First-principles data

* double perovskite barium nickel tungstate: B3LYP θD 416 K